1L-ZrSeS/1L-W<sub>0.75</sub>Mo<sub>0.25</sub>Se<sub>2</sub> | r2SCAN+rVV10 with HSE06 band edges | E<sub>c</sub>(ZrSeS) - E<sub>c</sub>(W0.75Mo0.25Se2) -1.216 eV
1L-GaS/1L-InSe | r2SCAN+rVV10 with HSE06 band edges | E<sub>c</sub>(GaS) - E<sub>c</sub>(InSe) 0.527 eV
1L-PtTe<sub>2</sub>/1L-PdSe<sub>2</sub> | r2SCAN+rVV10 with HSE06 band edges | E<sub>c</sub>(PtTe<sub>2</sub>) - E<sub>c</sub>(PdSe<sub>2</sub>) -0.283 eV
GaSe on GeI2 | r2SCAN+rVV10 with HSE06 band edges | E<sub>c</sub>(GaSe) - E<sub>c</sub>(GeI<sub>2</sub>) 0.241 eV
PtSe2 on In2Se3-tet | r2SCAN+rVV10 with HSE06 band edges | E<sub>c</sub>(PtSe<sub>2</sub>) - E<sub>c</sub>(In<sub>2</sub>Se<sub>3</sub>-tet) -0.104 eV
1L-MoSeTe/1L-CdI<sub>2</sub> | r2SCAN+rVV10 with HSE06 band edges | E<sub>c</sub>(MoSeTe) - E<sub>c</sub>(CdI<sub>2</sub>) 0.162 eV
1L-PtTeS/1L-HfS<sub>2</sub> | r2SCAN+rVV10 with HSE06 band edges | E<sub>c</sub>(PtTeS) - E<sub>c</sub>(HfS<sub>2</sub>) -0.388 eV
1L-MoTeS/1L-PtS<sub>2</sub> | r2SCAN+rVV10 with HSE06 band edges | E<sub>c</sub>(MoTeS) - E<sub>c</sub>(PtS<sub>2</sub>) -0.447 eV